{"formula": "amorphous HfO2 with 6.7 OH per nm²", "case": "reaction [C2H5O]* + HfCl4 → Cl* + [C2H5O]HfCl3 at a full inhibitor layer of ethanol (bound by EtOH + OH* → C2H5O* + H2O; 5.9 per nm²), 1.19 nm² cell", "xc": "r2SCAN+rVV10", "remark": "not checked against measurements; from a constrained structure, not a true saddle; one patch of a glass that a learned potential made; the top may be a constrained point on the way into the layer", "transition-state energy (relative to the separated reactants) [eV]": -0.11}
{"formula": "W(110) (clean surface)", "case": "reaction Ru(tmm)(CO)3 → C7H5O3Ru* + H* (by C-H scission; Ru(tmm)(CO)3 = tricarbonyl(trimethylenemethane)ruthenium) at a full inhibitor layer of butanethiol (bound by BuSH → C4H9* + S* + ½ H2; 2.7 per nm²), less one molecule per cell,, 1.48 nm² supercell", "xc": "rev-vdW-DF2//r2SCAN+rVV10", "remark": "not checked against measurements; a lower path may exist; other bonds change too; the inhibitors move aside, over an unknown barrier; the top may be a constrained point on the way into the layer", "transition-state energy (relative to the separated reactants) [eV]": -0.85, "shift of the transition-state energy by the inhibitor (inhibited less uninhibited surface, each at its best site) [eV]": 4.15}
{"formula": "a-Si3N4 with 4.3 NH2/nm² and 4.3 NH/nm²", "case": "reaction Mo(CO)6 → Mo(CO)5* + CO at a full inhibitor layer of pivalic acid (bound by tBuCOOH + NH2* → C5H9O2* + NH3; 3.4 per nm²), 1.16 nm² supercell", "xc": "r2SCAN+rVV10", "remark": "not checked against measurements; from a constrained structure, not a true saddle; its edge-sharing tetrahedra may be unusually reactive; one patch of a glass that a learned potential made; the slab has a lower form", "transition-state energy (relative to the separated reactants) [eV]": 5.50, "activation barrier (from the adsorbed state) [eV]": 5.87, "shift of the transition-state energy by the inhibitor (inhibited less uninhibited surface, each at its best site) [eV]": 4.96}
{"formula": "amorphous SiBCN with 8% H (modelled as Si28B24N54C8H10)", "case": "reaction B-N + NH3 → B-NH2 + H-N of one molecule with one B-N bond, at one 1.58 Å bond picked as typical, with the attacked B bonded to 3 N, and the leaving N to 3 B and 1 Si at angles of 103°, 106° and 136° to the bond", "xc": "r2SCAN on r2SCAN+rVV10 geometries", "remark": "barely checked against measurements; the glass is a bond-switching model; this glass's gap and easiest reactions may be those of defects; probably about 0.2 eV too low, to judge by coupled cluster on molecules", "transition-state energy (relative to the free gas and the empty glass) [eV]": 2.09}
{"formula": "Ru(0001) (clean surface)", "case": "reaction RuO4 → RuO4* (between the inhibitors) at a full inhibitor layer of butylphosphonic acid (bound by BuPO3H2 → PC4H10O3* + ½ H2; 5.7 per nm²), less one molecule per cell,, 1.57 nm² supercell", "xc": "optB88-vdW//r2SCAN+rVV10", "remark": "not checked against measurements; other bonds change too; the reference layer relaxed to a lower form; the top may be a constrained point on the way into the layer", "transition-state energy (relative to the separated reactants) [eV]": -1.22}
{"formula": "clean (100) surface of TiN", "case": "reaction [C5H7O2]* + HfCl4 → Cl* + [C5H7O2]HfCl3* at a full inhibitor layer of acetylacetone (enol) (bound by Hacac → C5H7O2* + ½ H2; 3.4 per nm²), less one molecule per cell,, 1.78 nm² supercell", "xc": "r2SCAN+rVV10", "remark": "not checked against measurements; from a constrained structure, not a true saddle; the top may be a constrained point on the way into the layer", "transition-state energy (relative to the separated reactants) [eV]": -0.61}
{"formula": "methylated amorphous SiO2 with 2.8 Si-CH3/nm² and 1.4 OH/nm² (model of SiOCH)", "case": "reaction Ru(tmm)(CO)3 → Ru(tmm)(CO)2* + CO (Ru(tmm)(CO)3 = tricarbonyl(trimethylenemethane)ruthenium) at a full inhibitor layer of octylphosphonic acid (bound by OctPO3H2 + OH* → PC8H18O3* + H2O; 0.7 per nm²), 1.45 nm² supercell", "xc": "HSE06-D3(BJ)//r2SCAN+rVV10", "remark": "not checked against measurements; a spectator ligand has slipped on or left its metal; from a constrained structure, not a true saddle; one patch of a glass that a learned potential made; the constraint may raise the top; the slab may have a lower form; the true top may be higher", "transition-state energy (relative to the separated reactants) [eV]": 1.77, "activation barrier (from the adsorbed state) [eV]": 2.48, "shift of the transition-state energy by the inhibitor (inhibited less uninhibited surface, each at its best site) [eV]": 0.61}
{"formula": "amorphous TiO2 with 4.1 OH per nm²", "case": "reaction O-H* + MoO2Cl2 → O-MoO2Cl* + HCl at a full inhibitor layer of 3-hexyne (bound by hexyne + H* → C6H11*; 2.7 per nm²), 1.46 nm² cell", "xc": "rev-vdW-DF2//r2SCAN+rVV10", "remark": "not checked against measurements; an unconfirmed saddle; one patch of a glass that a learned potential made", "transition-state energy (relative to the separated reactants) [eV]": -0.29, "activation barrier (from the adsorbed state) [eV]": 0.24, "shift of the transition-state energy by the inhibitor (inhibited less uninhibited surface, each at its best site) [eV]": 0.33}